First-principles data

La2Au4GaSi3 in P-4m2
functional: r²SCAN
lattice constant a: 4.386 Å
lattice constant c: 10.36 Å